With DFT-PBEsol, we obtain for Ba3TaNbO8 (R3m, no. 160) an energy of mixing from Ba3Nb2O8 and Ba3Ta2O8 in the R-3m structure of 0.052 meV/atom.